Computed values

hexagonal Ru3LaSi2 in P6/mmm, hexagonal, Ga substitutional on Si (Ga_{Si}), 8.33% Ga by DFT-PBE => density of electronic states g(E) within roughly 0.4 eV on either side of the Fermi level 0.816 states/eV per atom
Sn2Pb3Si3 in P3m1, P substituting for Si (site 1 of 3), 16.7% P by r2SCAN+D3(BJ) => density of electronic states g(E) within roughly 0.4 eV on either side of the Fermi level 0.195 states/eV per atom